Calculated properties

Formula, Case, Method, Remark, Initial-state contribution to the O 1s binding energy shift from the average over O atoms in the defect-free film [eV], "Initial-state contribution to the O 1s binding energy shift, referenced to the same atom with no defect present [eV]"
a-InGaZnO4 cooled at a rate of 270 × 10¹² K/s, "O atom (bonded to 3 In and 1 Ga; 2.61 Å from the defect) at interstitial H (charge +1; as a hydroxyl; nearest metals Ga at 2.4 Å, Zn at 2.6 Å, Ga at 2.6 Å, In at 2.7 Å and In at 2.7 Å)", r2SCAN, "not checked against measurements; a learned potential made the glass; without the cell's charged background, about 0.2 eV higher per unit of positive charge; with the core hole its sign may differ", 0.41, 0.04